First-principles data

## Sc₃Au₂Zn₃ (space group P-62m, #189)
r²SCAN+SOC results
enthalpy of formation: -0.57 eV/atom

## Ta4W (space group R-3m), -3% uniaxial strain along [11-20]
DFT-PBEsol results
remark: without LO-TO splitting
highest-frequency Γ mode without LO–TO splitting: 181 cm⁻¹

## ZnTe (zinc telluride)
GW (G₀W₀@r²SCAN) results
theoretical band gap: 2.45 eV
expt.: band gap = 2.25 eV (zinc blende)

## Zr₂RuCo₃ (space group R-3m, #166)
MACE-MPA-0 (machine-learned potential) results
lowest optical-branch frequency at the BZ center (negative for an imaginary mode): 80.07 cm⁻¹

## MgTe (space group R3m), -0.5% biaxial strain in the (0001) plane
DFT-PBEsol results
remark: without LO-TO splitting
highest-frequency Γ mode without LO–TO splitting: 272 cm⁻¹

## CuGaCl₄ (space group I-4, #82), +2% biaxial strain in the (001) plane
DFT-PBEsol results
static relative permittivity: 5.0

## B₅As₂Sb₃ (space group Imm2, #44)
PET-OMat-S (machine-learned potential) results
Debye temperature (elastic): 512.6 K

## Sc₂S₃ (scandium(III) sulfide) (space group R-3c, #167), +0.8% biaxial strain in the (11-20) plane
MACE-MPA-0 (machine-learned potential) results
strain energy: 1.040 meV atom⁻¹
average in-plane normal stress (+ tensile, − compressive): 0.971 GPa

## CsRbK2ZnSb2 (space group R3m), on the lattice of CsRbK2ZnAs2
DFT-HSE06 results
remark: without LO-TO splitting
highest-frequency Γ mode without LO–TO splitting: 317 cm⁻¹

## Ti2SO2 (space group C2)
DFT-PBEsol results
enthalpy of formation: -2.32 eV/atom

## Ge3Sb4 (space group Fd-3m)
PET-OMat-S (machine-learned potential) results
enthalpy of formation: 0.28 eV/atom

## La₂PdCu (space group P4/mmm, #123)
r²SCAN+rVV10 results
D(E) averaged from about 0.2 eV below to about 0.2 eV above E_F: 0.845 states/eV per atom
average v_F: 4.452 10⁵ m/s

## ScNiAs (space group F-43m, #216), on the lattice of ScPdAs
SCAN results
magnetic moment per atom: 0.00 μB/atom

## LiBa4AgC2O10 (space group I-42m)
DFT-PBEsol results
elastic modulus C33: 110.2 GPa
elastic modulus C44: 19.65 GPa
Voigt-Reuss-Hill Poisson ratio ν_VRH: 0.316
speed of sound (longitudinal, polycrystalline): 4.537 km s⁻¹
transverse wave speed c_T in a polycrystalline solid: 2.353 km s⁻¹
Debye temperature (elastic): 324.3 K

## ordered MgAl₂.₅In₀.₅ (space group C222, #21)
PET-OMat-S (machine-learned potential) results
compression modulus: 57 GPa

## Nd3SrN (space group Pm-3m)
PET-OMat-S (machine-learned potential) results
volume per atom: 28.9 A^3/atom

## ordered Zr₀.₅Ti₁.₅N (space group Imma, #74), at 8 GPa
PET-OMat-S (machine-learned potential) results
volume per atom: 12.9 A^3/atom

## MgIn₂Cl₄ (space group C2/m, #12)
r²SCAN+rVV10 results
remark: without LO-TO splitting
highest-frequency Γ mode without LO–TO splitting: 300 cm⁻¹

## SrZn3O4 (space group Pm-3m)
vdW-DF-C09 results
remark: without LO-TO splitting
highest-frequency Γ mode without LO–TO splitting: 609 cm⁻¹

## B4P2AsSb (space group Pmm2), at 20 GPa
AM05 results
theoretical band gap: 0.46 eV

## MgPbSeS (space group I4₁md, #109), on the lattice of MgCdSeS
DFT-PBEsol results
remark: without LO-TO splitting
highest-frequency Γ mode without LO–TO splitting: 330 cm⁻¹

## MgPtPd₂ (space group P4/mmm, #123)
DFT-HSE06 results
remark: doubtful: it includes the strain energy of another functional's geometry
enthalpy of formation: -0.61 eV/atom

## MgVI₄ (space group R-3m, #166), +1.2% uniaxial strain along [11-20]
HSE06+D3(BJ) results
lowest optical-branch frequency at the BZ center (negative for an imaginary mode): 21.45 cm⁻¹

## chalcopyrite magnesium germanium arsenide, at 4.5 GPa
DFT-r2SCAN results
volume per atom: 23.1 A^3/atom